Computed values

formula, case, theory, remark, indium-115 quadrupolar coupling C_Q [MHz]
low-density amorphous InGaZnO4 (5.24 g/cm³), "In atom (bonded to 4 O at 2.03 to 2.13 Å), no defects, quench #2", HSE06 on r2SCAN geometries, "such values missed their lab check, which had only other elements; a learned potential made the glass", 235